Simulation summary

DFT (PBE) predicts that RhCo$_{3}$ [R-3m] has an atomic volume of 12.0 Å³ per atom.

r2SCAN+rVV10 gives Sn$_{4}$Si$_{4}$C$_{5}$Ge$_{3}$ [Pm] ((100) biaxial strain, ε$_{∥}$ = -2.25%, ε$_{⊥}$ = 0) a density of states within about 0.4 eV of the Fermi energy of 0.127 states/eV per atom.

optB86b-vdW predicts that ZrCoH$_{3}$ [Cmcm] (remark: doubtful: it includes the strain energy of another functional's geometry) has a formation energy from the elements of -0.44 eV/atom.

HSE06@PBE gives monoclinic InGaO$_{3}$ [C2/m] a calculated lowest direct band-gap energy E$_{dir}$ of 3.094 eV. In experiments on InGaO3 (C2/m), the band gap is 3.3 eV (β-Ga2O3 type, approximate).

DFT (PBEsol) predicts that YGa$_{2}$AlN$_{4}$ [Pm] has a formation energy from the elements of -0.97 eV/atom.

DFT (LDA) gives GaAl2As2Sb [P3m1] a density of 4.480 g cm⁻³, an average nearest-neighbor distance of 2.472 angstrom, a lattice parameter a of 4.097 angstrom, a c-axis lattice parameter of 10.08 angstrom and an average distance from the As site to its 4 nearest neighbors of 2.474 angstrom.

DFT (PBEsol) gives KNbSe$_{2}$ [P6$_{3}$/mmc] (-2% biaxial strain parallel to (0001)) a calculated band gap E$_{g}$ of 0.80 eV.

DFT (PBEsol) predicts that InGaAsSb [Pmm2] has a lattice parameter a of 4.286 angstrom, a lattice constant b of 4.323 angstrom, a c-axis lattice parameter of 6.130 angstrom, a density of 5.574 g cm⁻³ and an average nearest-neighbor distance of 2.582 angstrom.